At the DFT (PBEsol) level, Ti4N4SO (Cm) (+4.5% shear strain between [100] and [010]) shows a calculated electronic band gap of 1.71 eV.
At the rVV10 level, GeInSbTe4 (R3m) (on the lattice of GeBiSbTe4) shows a calculated electronic band gap of 0.00 eV.
At the HSE06@PBE level, GeSi3O8 (Cmmm) shows a calculated electronic band gap of 5.55 eV.
At the HSE03 level, Sn4S3Se4Te (P3m1) shows a calculated electronic band gap of 0.00 eV.
At the LAK level, La3Rh2 (R-3) shows a calculated electronic band gap of 0.00 eV.
According to DFT (PBEsol), GeSi2O6 (C2) (-2.4% biaxial strain in the (001) plane) has a calculated electronic band gap of 4.75 eV.
At the AM05 level, TlZnLaMoO6 (F-43m) shows a calculated electronic band gap of 1.37 eV.
According to PW91, InGaPSb (P3m1) has a calculated electronic band gap of 0.00 eV.
Experimentally, ZnO (wurtzite, P63mc) has a band gap of 3.37 eV (bulk). According to GW (G₀W₀@PBE), rock-salt ZnO (Fm-3m) has a calculated electronic band gap of 1.87 eV.
According to HSE06@PBE, Ga4Al2P3As3 (P3m1) (+1% uniaxial strain along [11-20]) has a calculated electronic band gap of 1.51 eV.
At the DFT-LDA level, TiSiO4 (Cmmm) (-3% biaxial strain in the (001) plane) shows a calculated electronic band gap of 1.07 eV.
According to r2SCAN meta-GGA, Ba2ZnN2 (I4/mmm) has a calculated electronic band gap of 0.61 eV.
At the DFT (PBE) level, Zn2InAl3O8 (Cm) (-1.5% biaxial strain in the (100) plane) shows a calculated electronic band gap of 2.13 eV.
At the r²SCAN+D3(BJ) level, Ti2Re2SSe7 (P3m1) shows a calculated electronic band gap of 0.00 eV.
Measurements on unstrained In2Ge2O7 (C2/m) find a band gap of 4.43 eV. According to HSE06@PBE, cubic In2Ge2O7 (+1.2% biaxial strain in the (001) plane) has a calculated electronic band gap of 2.81 eV.
According to GW (G₀W₀@PBE), WMo3Se3S3Te2 (Pm) has a calculated electronic band gap of 0.94 eV.